{"compound": "Sb2O3", "space_group": "C2/m", "method": "OFR2", "optical absorption threshold at 10 per micron [eV]": 2.459, "reflectivity at 589 nm [%]": 27.90, "n at 589 nm": 3.227, "Im(ñ) at 589 nm": 0.192, "n at 193 nm": 1.995, "Im(ñ) at 193 nm": 1.852, "measured": "Sb2O3 (phase not stated): refractive index 2.087 (at 589 nm, 3-coordinate polymorph)"}
{"compound": "In₅Sb₃S₃", "space_group": "Pmm2", "method": "HSE06", "optical absorption threshold at 10 per micron [eV]": 2.034, "reflectivity at 589 nm [%]": 30.88, "n at 589 nm": 3.412, "Im(ñ) at 589 nm": 0.529, "n at 193 nm": 1.224, "Im(ñ) at 193 nm": 2.042}
{"compound": "Li₂Ge₂Se₃", "space_group": "C2/m", "method": "PBEsol", "optical absorption threshold at 10 per micron [eV]": 1.463, "reflectivity at 589 nm [%]": 48.61, "n at 589 nm": 4.431, "Im(ñ) at 589 nm": 2.234, "n at 193 nm": 1.338, "Im(ñ) at 193 nm": 1.770}
{"compound": "AgCNSe", "space_group": "Pnnm", "system": "constrained to the AgCNS lattice", "method": "PBEsol", "optical absorption threshold at 10 per micron [eV]": 2.881, "reflectivity at 589 nm [%]": 20.20, "n at 589 nm": 2.633, "Im(ñ) at 589 nm": 0.020, "n at 193 nm": 1.918, "Im(ñ) at 193 nm": 1.060}